{"compound": "strontium platinum bismuth phosphide SrPt2BiP", "space_group": "I4mm, no. 107", "method": "DFT (LDA)", "density of electronic states g(E) within roughly 0.2 eV on either side of the Fermi level [states/eV per atom]": 0.519}
{"compound": "D022 NbAl3", "system": "+0.75% shear strain between [110] and [001]", "method": "DFT-r2SCAN", "density of electronic states g(E) within roughly 0.2 eV on either side of the Fermi level [states/eV per atom]": 0.115, "energy relative to the unstrained structure [meV/atom]": 0.321, "τ_shear [GPa]": 0.869}